DFT results

Crystal & Symmetry & System & Theory & Result & measured \\
\hline
titanium dioxide & C222$_1$, #20 & - & DFT-PBE & unit-cell parameter a 5.938 Å; unit cell dimension b 10.29 Å; unit-cell parameter c 9.683 Å; ρ 1.794 g/cc; mean nearest-neighbour distance 1.817 Å & TiO2 (rutile, P42/mnm): density = 4.2 g/cm³ (293 K) \\
PdPTe & Cm & +2% uniaxial strain along [100] & DFT (LDA) & unit-cell parameter a 7.045 Å; unit cell dimension b 3.605 Å; unit-cell parameter c 4.569 Å; ρ 7.599 g/cc; mean nearest-neighbour distance 2.472 Å; shortest bond length from Te to its first coordination sphere 2.636 Å & - \\
ordered Hf$_{0.25}$Ti$_{0.75}$O$_2$ & Cmmm, #65 & - & DFT-PBEsol & unit-cell parameter a 6.553 Å; unit cell dimension b 6.598 Å; unit-cell parameter c 6.031 Å; ρ 5.732 g/cc; mean nearest-neighbour distance 1.959 Å & - \\
Mg$_2$PrFeIn$_2$ & P$\bar{6}$2m, #189 & - & DFT-PBE & unit-cell parameter a 10.31 Å; unit-cell parameter c 4.406 Å & - \\
MoO3 & Cmcm & - & rev-vdW-DF2 & unit-cell parameter a 3.768 Å; unit-cell parameter c 3.747 Å; ρ 4.697 g/cc; mean nearest-neighbour distance 1.802 Å; minimum pair distance r$_{min}$ around Mo sites 1.679 Å & MoO3 (Pnma): density = 4.7 g/cm³ (given as relative density) \\
Sn2GeSi5 & Pm & +1.5% biaxial strain in the (100) plane & DFT-r2SCAN & unit-cell parameter a 7.006 Å; unit cell dimension b 4.123 Å; unit-cell parameter c 7.171 Å; ρ 3.842 g/cc; mean nearest-neighbour distance 2.446 Å; shortest bond length from Si to its first coordination sphere 2.378 Å & - \\
Zr$_4$TaNbMo$_2$N$_8$ & Fmm2, #42 & - & DFT-PBEsol & unit-cell parameter a 6.045 Å; unit cell dimension b 10.99 Å; unit-cell parameter c 10.47 Å; ρ 9.003 g/cc; mean nearest-neighbour distance 2.194 Å; shortest bond length from Nb to its first coordination sphere 2.191 Å & - \\
Be$_{12}$V & I4/mmm, #139 & - & DFT-PBEsol & unit-cell parameter a 7.219 Å; unit-cell parameter c 4.147 Å; ρ 2.445 g/cc; mean nearest-neighbour distance 2.150 Å & a = 7.251, c = 4.186 Å (X-ray diffraction), density = 2.367 g/cm³ (X-ray density) \\
Li$_2$TaNbO$_6$ & R3, #146 & at 10 GPa & DFT-PBE & unit-cell parameter a 5.135 Å; unit-cell parameter c 13.66 Å; ρ 6.130 g/cc; mean nearest-neighbour distance 1.923 Å; shortest bond length from Nb to its first coordination sphere 1.888 Å; longest Nb–neighbour distance in the first coordination sphere 2.110 Å & - \\
K2Sn2O3 & I213 & +1.6% biaxial strain in the (111) plane & DFT-PBEsol & unit-cell parameter a 8.385 Å; ρ 4.098 g/cc; mean nearest-neighbour distance 2.291 Å; shortest bond length from K to its first coordination sphere 2.837 Å; longest K–neighbour distance in the first coordination sphere 3.009 Å; strain along the (111) plane normal -0.724 % & unstrained K2Sn2O3 (rhombohedral, R-3m): density = 3.98 g/cm³ \\
PbBi2TiO6 & R3 & - & DFT-PBEsol & unit-cell parameter a 5.876 Å; unit-cell parameter c 14.94 Å; ρ 8.575 g/cc; mean nearest-neighbour distance 2.093 Å; shortest bond length from O to its first coordination sphere 1.890 Å; longest O–neighbour distance in the first coordination sphere 2.690 Å & - \\
Sn2PbSi & R3m & - & DFT-r2SCAN & unit-cell parameter a 4.523 Å; unit-cell parameter c 22.16 Å; ρ 5.999 g/cc; mean nearest-neighbour distance 2.688 Å; shortest bond length from Pb to its first coordination sphere 2.742 Å; longest Pb–neighbour distance in the first coordination sphere 2.921 Å & - \\
GaAlN2 & Pmc21 & - & DFT-PBEsol & unit-cell parameter a 3.149 Å; unit cell dimension b 5.441 Å; unit-cell parameter c 5.097 Å; ρ 4.743 g/cc; mean nearest-neighbour distance 1.905 Å & - \\
GeSi2N4 & Pm & -0.5% biaxial strain in the (100) plane & DFT-PBEsol & unit-cell parameter a 7.779 Å; unit cell dimension b 2.962 Å; unit-cell parameter c 7.755 Å; ρ 3.942 g/cc; mean nearest-neighbour distance 1.752 Å; shortest bond length from Si to its first coordination sphere 1.727 Å & - \\
Ca$_2$PtZn & Amm2, #38 & +0.8% uniaxial strain along [010] & DFT-PBE & unit-cell parameter a 4.344 Å; unit cell dimension b 4.261 Å; unit-cell parameter c 10.78 Å; ρ 5.671 g/cc; mean nearest-neighbour distance 2.823 Å; shortest bond length from Zn to its first coordination sphere 2.570 Å & - \\
Si$_2$C$_3$ & I$\bar{4}$m2, #119 & - & DFT-PBE & unit-cell parameter a 2.984 Å; unit-cell parameter c 21.44 Å; ρ 3.207 g/cc; mean nearest-neighbour distance 1.824 Å; shortest bond length from C to its first coordination sphere 1.732 Å; longest C–neighbour distance in the first coordination sphere 1.870 Å & - \\